Calculated properties

Crystal  Case  Theory  Remark  Lowest segregation energy, referenced to a substitutional site in bulk Mo (negative values favour segregation) [eV]
Hf solute at the Σ9(221)[11̄0] STGB in bcc Mo  A = 0.89 nm² per solute  r2SCAN  this method missed its lab check  -1.23